DFT results

crystal & symmetry & case & functional & remark & result \\
\hline
MgGeN2 & R-3m & +3% biaxial strain in the (10-10) plane & DFT-PBEsol & - & volume per atom 10 Å³/atom \\
PdAu3 & Pmm2 & - & OFR2 & doubtful & density of states N(E) averaged over approximately EF ± 0.2 eV 0.371 states/eV per atom; average vF 8.018 10⁵ m/s \\